oxygen vacancy in amorphous In–W–Zn–O (In:W:Zn = 3:1:2), site mean | HSE06 (relaxed in HSE06) (remark: a learned potential made the glass; probably too shallow; leaves out levels buried in the valence band, so may be too shallow; some of its traps are shallow in r2SCAN, and may ionise in a larger cell) | occupied defect Kohn–Sham eigenvalue relative to the CBM, charge 0: -1.77 eV
H-occupied O vacancy in amorphous Sn-Zn oxide with Sn:Zn = 1:1, site mean | HISS (remark: a learned potential made the glass; not checked against measurements; leaves out levels buried in the valence band, so may be too shallow; some of its traps are shallow in r2SCAN, and may ionise in a larger cell) | occupied defect Kohn–Sham eigenvalue relative to the CBM, charge -1: -1.51 eV
H-occupied O vacancy in amorphous In-Sc oxide with In:Sc = 5:1, site mean | DD-PBE0 (remark: a learned potential made the glass; not checked against measurements; leaves out levels buried in the valence band, so may be too shallow; some of its traps are shallow in r2SCAN, and may ionise in a larger cell) | occupied defect Kohn–Sham eigenvalue relative to the CBM, charge -1: -1.59 eV